Calculated properties

Within DFT-PBEsol, IrAgCu₃ (Cm) is found to have an atomic volume of 13.1 Å³ per atom.

Within r2SCAN+D3(BJ)-ATM, ZnCd2C3N6 (C2/m) (+1% biaxial strain in the (010) plane) is found to have an atomic volume of 12.3 Å³ per atom.

HfTiPd (P4/nmm) was studied in MACE-MPA-0 (machine-learned potential) (remark: without LO-TO splitting), where its highest phonon wavenumber at q = 0 (without LO–TO splitting) equals 274 cm⁻¹.

wurtzite ZnSe (P6₃mc) (+1% biaxial strain in the (11-20) plane) was studied in DFT (LDA), where its energy relative to the unstrained structure equals 1.527 meV/atom and its avg. in-plane stress (+ = tension) equals 1.105 GPa.

SrAgSi3 (I4mm) was studied in PET-OMAD-S (machine-learned potential), where its atomic volume equals 19.3 Å³ per atom.

Sr₂Au (Cmce) (on the lattice of Ba2Au) was studied in TPSS, where its calculated electronic band gap equals 0.00 eV.

Within DFT-r2SCAN, MgCd₂ZnO₄ (Pm) is found to have an electron band mass of 0.19 m₀.

Within DFT-PBEsol, MoCu₂ (Fd3̄m) is found to have an E_form of 0.19 eV atom⁻¹.

MnAl₁₂ (Im3̄) was studied in DFT-PBEsol, where its lowest ω_opt(Γ) (< 0 if imaginary) equals 162.3 cm⁻¹.

Within DFT-r2SCAN, Ta₆O (C2/m) (remark: without LO-TO splitting) is found to have a highest phonon wavenumber at q = 0 (without LO–TO splitting) of 645 cm⁻¹.

Within DFT-PBEsol, Rh₃Cu₆InSn₂ (C2/m) is found to have a near-Fermi-level density of states (DOS, window half-width ≈ 0.4 eV) of 0.366 states/eV per atom, a modulus of rigidity (Hill average) of 69.79 GPa, an aggregate Young's modulus Y (VRH) of 184.2 GPa, a frequency of the highest optical mode at Γ in the computed cell of 238.0 cm⁻¹, a ΔE_mix vs. P4/mmm RhCu₂In and P4/mmm RhCu₂Sn of -7.577 meV/atom and a ν (Hill average) of 0.320.

Within DFT-HSE06, TaAu₅ (P4/mmm) is found to have an atomic volume of 17.5 Å³ per atom.

Within DFT-PBEsol, CsKSb₂O₄ (C2) is found to have a static ε_r of 9.4.

Within DFT-PBEsol, Ag₅Pt (Pmmm) is found to have an E_form of 0.00 eV atom⁻¹.

CaAu₂InS₄ (I4̄2m) was studied in HSEsol, where its atomic volume equals 21.1 Å³ per atom.

Within B3LYP, Mg₂BN₂Br (C2/c) (at 4 GPa) is found to have a calculated electronic band gap of 5.29 eV.

Within optB88-vdW, BaPtSi3 (I4mm) is found to have an E_form of -0.55 eV atom⁻¹.

BaSr₃H₄P₄ (Imm2) was studied in DFT-r2SCAN, where its mass density equals 3.153 g/cc, its mean NN distance equals 1.838 angstrom, its length of lattice vector a equals 6.289 angstrom, its unit-cell parameter b equals 12.76 angstrom, its unit-cell parameter c equals 6.930 angstrom and its mean distance between the P site and its first-shell neighbors equals 1.427 angstrom.

Within r2SCAN+D3(BJ), ZrMoS₄ (Pm) is found to have an atomic volume of 19.8 Å³ per atom.

BeZnTe₂ (Cm) was studied in mBEEF, where its electron band mass equals 0.43 m₀.

Zn₄Al (Cmmm) (on the lattice of Au4Al) was studied in DFT-r2SCAN, where its mean NN distance equals 2.678 angstrom and its mean bond length between the Zn site and its 11 nearest neighbours equals 2.878 angstrom.

Within DFT (LDA), CaAu2In (P4/mmm) is found to have an E_form of -0.56 eV atom⁻¹.

Within r2SCAN+SOC, BaSr₂ZrAl₂O₉ (P3̄m1) (-1% biaxial strain in the (0001) plane) is found to have a calculated electronic band gap of 0.00 eV.

CsK₄ClI₄ (Immm) was studied in MACE-MPA-0 (machine-learned potential), where its modulus of rigidity (Hill average) equals 5.60 GPa, its aggregate Young's modulus Y (VRH) equals 14.38 GPa, its frequency of the highest optical mode at Γ in the computed cell equals 131.2 cm⁻¹, its ΔE_mix vs. Immm Cs₅ClI₄ and Immm K₅ClI₄ equals 9.395 meV/atom, its ν (Hill average) equals 0.285 and its polycrystalline longitudinal elastic wave velocity v_l equals 2.479 km s⁻¹.